First-principles data

Task: estimate the HSEsol result for a neutral Ti-on-In antisite in Ti2Ir2In (P4/mbm) (30-atom cell).
Answer: average DOS within approximately ±0.4 eV of the Fermi level 0.420 states/eV per atom

Task: estimate the r2SCAN result for Au1 Ca1 In1 (Pnma, No. 62).
Answer: average DOS within approximately ±0.4 eV of the Fermi level 0.424 states/eV per atom

Task: estimate the r2SCAN result for titanium on the scandium site (Ti_{Sc}) in Pt2 Sc1 Zn3 (P6/mmm, No. 191) (1 in every 6 substituted) (remark: doubtful).
Answer: total magnetization of the cell 0.719 Bohr magnetons

Q: What does BEEF-vdW give for Cu2 Yb1 (P63/mmc, No. 194) (remark: doubtful: the average over energy may be far from the value at the Fermi level itself, and can even change the other way)?
A: The average DOS within approximately ±0.4 eV of the Fermi level is 0.486 states/eV per atom.

Q: What does AM05 give for Li2 Na2 S4 Zr1 (C2/m, No. 12)?
A: The computed band gap is 1.3 eV.

Q: What does r²SCAN+SOC give for BaPt4In6 (I-42m)?
A: The volume is 23 Å³/atom.

Q: What does HSE06 give for a neutral cadmium-site vacancy (V_{Cd}) in Cd2 P1 Sb3 Sn2 (C2, No. 5) (supercell size: 32 atoms, reference: pure elements) (remark: doubtful: it includes the strain energy of another functional's geometry)?
A: The formation enthalpy is 2.0 eV.

Q: What does PBEsol give for scandium on the calcium site (Sc_{Ca}) in Al1 Ca4 Sn3 (C2/c, No. 15) (1 in every 16 substituted)?
A: The substitution energy is 0.5 eV.